First-principles data

We ran r²SCAN on tetragonal BaWO4 and found that its cell volume per atom is 16.9 A^3/atom.

We ran PBEsol+DMFT on NiPdSi (space group P4/nmm, tetragonal) and found that its theoretical band-gap energy is 0.00 eV.